Computed values

When trigonal ordered Ga$_{0.875}$Al$_{0.125}$S (space group P3m1) (+1% strain applied along the [11-20] axis) is calculated with rVV10 (remark: without LO-TO splitting), the highest optical phonon frequency at Γ is 433 1/cm.
We ran GGA-PBEsol on tetragonal InZnSm$_2$ (space group P4/mmm) and found that its mean atomic volume is 26 A^3/atom.
We ran r2SCAN+D3(BJ) on orthorhombic SrO$_4$Br$_2$ (space group Ccce) (remark: without LO-TO splitting) and found that its highest optical phonon frequency at Γ is 753 1/cm.
We ran TPSS on Al3PAs2 (space group I-4m2) (-2% biaxial strain in the (001) plane) and found that its calculated minimum vertical band gap is 1.924 eV.